First-principles data

crystal; symmetry; case; functional; result
Ba2TiNbO6; Fm-3m; -; MN12-L; N(E) within ~0.2 eV of E_F 0.223 states/eV per atom
hexagonal SrMgAl4; #191; -; vdW-DF-cx; N(E) within ~0.2 eV of E_F 0.493 states/eV per atom
tetragonal La2PtAg; #123; -; HISS; "N(E) within ~0.2 eV of E_F 0.817 states/eV per atom; average Fermi velocity 5.448 10⁵ m/s"
Ti3Zr; Pmm2; -; PBEsol; "N(E) within ~0.2 eV of E_F 1.181 states/eV per atom; average Fermi velocity 2.293 10⁵ m/s; Drude ħω_p (rms average over x, y and z) 3.625 eV; direction-averaged ρλ 12.82 10⁻¹⁶ Ω m²"
monoclinic Pd4AuSn; #12; -; HSEsol; N(E) within ~0.2 eV of E_F 0.295 states/eV per atom
tetragonal CsZn4Bi3; #123; -; r2SCAN; N(E) within ~0.2 eV of E_F 0.109 states/eV per atom
tetragonal Pb2CdSnTe4; #99; -; TPSS; N(E) within ~0.2 eV of E_F 0.088 states/eV per atom
tetragonal PtV2Si2; #127; using the PtNi2Si2 cell parameters; r2SCAN; N(E) within ~0.2 eV of E_F 0.651 states/eV per atom
cubic YTaAl4; #216; -; HSE06; N(E) within ~0.2 eV of E_F 0.175 states/eV per atom
WC-type niobium nitride; #187; [11-20]–[1-100] shear strain: +1.5%; LDA; N(E) within ~0.2 eV of E_F 0.127 states/eV per atom
tetragonal Hf4PtPd; #123; -; r2SCAN; N(E) within ~0.2 eV of E_F 0.536 states/eV per atom
Pd2AgCu3; P4/mmm; -; HSE06; N(E) within ~0.2 eV of E_F 0.164 states/eV per atom